[DFT-r2SCAN] monoclinic CoSrN3 in C2/m, no. 12, calculated at 300 K: lattice thermal conductivity κL of an individual 100 nm crystallite along the a axis = 2.5 W m⁻¹ K⁻¹, lattice contribution to the thermal conductivity along b within one grain of size 100 nm = 1.2 W m⁻¹ K⁻¹, intragrain lattice thermal conductivity along c for a grain size of 100 nm = 1.9 W m⁻¹ K⁻¹
[DFT-r2SCAN] alpha-gallium phosphate in P3121, no. 152, calculated at 300 K: lattice thermal conductivity κL of an individual 100 nm crystallite along the a axis = 2.7 W m⁻¹ K⁻¹, lattice contribution to the thermal conductivity along b within one grain of size 100 nm = 2.7 W m⁻¹ K⁻¹, intragrain lattice thermal conductivity along c for a grain size of 100 nm = 4.7 W m⁻¹ K⁻¹
[DFT-r2SCAN] monoclinic BeAlSiO5H in P21/c, no. 14, calculated at 300 K: lattice thermal conductivity κL of an individual 100 nm crystallite along the a axis = 14 W m⁻¹ K⁻¹, lattice contribution to the thermal conductivity along b within one grain of size 100 nm = 8.4 W m⁻¹ K⁻¹, intragrain lattice thermal conductivity along c for a grain size of 100 nm = 14 W m⁻¹ K⁻¹
[r2SCAN+U] triclinic Nd2CoS2O14Te2 in P-1, no. 2, calculated at 300 K: lattice thermal conductivity κL of an individual 100 nm crystallite along the a axis = 2.2 W m⁻¹ K⁻¹, lattice contribution to the thermal conductivity along b within one grain of size 100 nm = 1.4 W m⁻¹ K⁻¹, intragrain lattice thermal conductivity along c for a grain size of 100 nm = 1.4 W m⁻¹ K⁻¹